Calculated properties

Formula & Symmetry & System & Theory & Remark & Result \\
\hline
trigonal Zn$_{2}$CdSeTe$_{2}$ & P3m1 & - & PET-OMAD-S (machine-learned potential) & - & volume per atom 28.1 Å³/atom \\
rhombohedral Ga$_{5}$In$_{2}$P$_{7}$ & R3m & uniaxial [0001] strain of +3% & PBEsol & - & directionally averaged hole effective mass (harmonic mean) 0.250 m_0; E(ε) − E(0) 8.434 meV atom⁻¹; uniaxial stress (tension positive) 4.241 GPa \\
orthorhombic NiCo$_{2}$Fe$_{5}$ & Cmm2 & uniaxial [100] strain of +1% & PBEsol & - & volume per atom 10.9 Å³/atom \\
tetragonal ZrS (zirconium monosulfide) & P4/nmm & +2% strain along [100], no Poisson relaxation & LDA & - & N(E) within ~0.2 eV of E$_{F}$ 0.718 states/eV per atom; mean Fermi speed 4.578 10⁵ m/s \\
rhombohedral BiCo$_{2}$MgO$_{6}$ & R3 & (0001) in-plane biaxial strain of -2% & PET-OMAD-S (machine-learned potential) & - & volume per atom 9.8 Å³/atom \\
tetragonal NbTlLi$_{2}$O$_{4}$ & I$\bar{4}$2m & - & GW (G0W0 from PBEsol) & - & theoretical electronic band gap 4.52 eV \\
RhPd3 & Pmmn & - & MS-PBEl & doubtful: the run may have ended in a false, metastable or unconverged electronic or spin state & N(E) within ~0.2 eV of E$_{F}$ 2.134 states/eV per atom; maximum site-projected spin moment 0.001 μB \\
orthorhombic ZnSiSbP & I2$_{1}$2$_{1}$2$_{1}$ & - & MACE-MPA-0 (machine-learned potential) & without LO-TO splitting & highest phonon wavenumber at q = 0 (without LO–TO splitting) 379 cm⁻¹ \\